| Formula | Case | Theory | Remark | log10 of the site-normalized net reaction rate in s⁻¹ at 150 °C, with competing channels neglected | log10 of the site-normalized net reaction rate in s⁻¹ at 250 °C, with competing channels neglected | log10 of the site-normalized net reaction rate in s⁻¹ at 350 °C, with competing channels neglected |
|---|---|---|---|---|---|---|
| amorphous HfO2 with 6.7 OH per nm² | reaction [C3H7O]* + Hf(NMe2)4 → NMe2* + [C3H7O]Hf(NMe2)3 (Hf(NMe2)4 = tetrakis(dimethylamido)hafnium) at a full inhibitor layer of isopropanol (bound by iPrOH + OH* → C3H7O* + H2O; 5.0 per nm²), less one molecule per cell,, 1.19 nm² cell, gas at 10 Pa | transition-state theory on ωB97M-V//r2SCAN+rVV10 | not checked against measurements; an unconfirmed saddle; one patch of a glass that a learned potential made; with estimated vibrations | -32.4 | -27.7 | -24.5 |
| bare TiN(100) slab | reaction Ru(EtCp)2 → C14H17Ru* + H* (by C-H scission, on the surface's metal atoms; Ru(EtCp)2 = bis(ethylcyclopentadienyl)ruthenium) at a full inhibitor layer of p-toluidine (bound by toluidine → C7H8N* + ½ H2; 5.6 per nm²), 1.78 nm² supercell, gas pressure 10 Pa | transition-state theory on optB88-vdW//r2SCAN+rVV10 | not checked against measurements; a surface atom is drawn up, over an unknown barrier; from a constrained structure, not a true saddle; its electronic state is in doubt; the final products' energy is unknown; with estimated vibrations | -77.7 | -63.0 | -53.0 |
| bare ruthenium(0001) | reaction [C2H2N3]H* + Ru(EtCp)2 → [C2H2N3]Ru(EtCp)* + EtCpH (Ru(EtCp)2 = bis(ethylcyclopentadienyl)ruthenium) at a full inhibitor layer of 1,2,4-triazole (bound by triazole → C2H3N3*; 3.8 per nm²), 1.57 nm² supercell, gas pressure 10 Pa | transition-state theory on rev-vdW-DF2//r2SCAN+rVV10 | not checked against measurements; the product can fall back, so it assumes a further step that takes 1 s; with estimated vibrations | -30.1 | -23.6 | -19.1 |
| bare tungsten(110) | reaction [C4H10Si]H* + Hf(NMe2)4 → [C4H10Si]Hf(NMe2)3* + HNMe2 (Hf(NMe2)4 = tetrakis(dimethylamido)hafnium) at a full inhibitor layer of butylsilane (bound by SiH3(nBu) → SiC4H11* + ½ H2; 4.7 per nm²), 1.48 nm² supercell, gas pressure 10 Pa | transition-state theory on r2SCAN+rVV10 | not checked against measurements; from a constrained structure, not a true saddle; the final products' energy is unknown; with estimated vibrations | -57.6 | -47.9 | -41.3 |
| methylated amorphous SiO2 (a model of SiOCH), with 2.8 Si-CH3 and 1.4 OH per nm² | reaction O-[C3H9Si]* + AlHMe2 → O-AlHMe* + [C3H9Si]Me (AlHMe2 = hydridodimethylaluminium) at a full inhibitor layer of (dimethylamino)trimethylsilane (bound by SiMe3(NMe2) + H* → SiC3H9* + C2H7N; 0.7 per nm²), 1.45 nm² cell, gas at 10 Pa | transition-state theory on r2SCAN+rVV10 | not checked against measurements; one patch of a glass that a learned potential made; the slab may have a lower form; with estimated vibrations | -8.8 | -7.6 | -6.8 |
| bare molybdenum(110) | reaction [C6H6N]* + Si(OH)(OtBu)3 → OH* + [C6H6N]Si(OtBu)3* (Si(OH)(OtBu)3 = tris(tert-butoxy)(hydroxy)silane) at a full inhibitor layer of aniline (bound by aniline → C6H6N* + ½ H2; 2.6 per nm²), 1.54 nm² supercell, gas pressure 10 Pa | transition-state theory on r2SCAN+rVV10 | not checked against measurements; the product can fall back, so it assumes a further step that takes 1 s; with estimated vibrations | -21.3 | -18.1 | -17.4 |
| bare copper(111) | reaction RuO4 → RuO4* (between the inhibitors) at a full inhibitor layer of octylphosphonic acid (bound by OctPO3H2 → PC8H18O3* + ½ H2; 5.4 per nm²), less one molecule per cell,, 1.48 nm² supercell, gas pressure 10 Pa | transition-state theory on optB88-vdW//r2SCAN+rVV10 | not checked against measurements; from a constrained structure, not a true saddle; the inhibitors move aside, over an unknown barrier; the reference layer relaxed to a lower form; the top may be a constrained point on the way into the layer; with estimated vibrations | 0.8 | 0.8 | 0.6 |
| amorphous MoO₃, OH coverage 4.1 nm⁻² (native MoOx model) | reaction O-H* + Ru(tmm)(CO)3 → O-Ru(CO)3(tmm·H)* (Ru(tmm)(CO)3 = tricarbonyl(trimethylenemethane)ruthenium) at a full inhibitor layer of aniline (bound by aniline + OH* → C6H6N* + H2O; 2.7 per nm²), 1.46 nm² supercell, gas pressure 10 Pa | transition-state theory on optB88-vdW//r2SCAN+rVV10 | not checked against measurements; a structure isn't fully relaxed; a surface atom is drawn up, over an unknown barrier; from a constrained structure, not a true saddle; one patch of a glass that a learned potential made; the product can fall back, so it assumes a further step that takes 1 s; with estimated vibrations | -12.6 | -12.8 | -12.9 |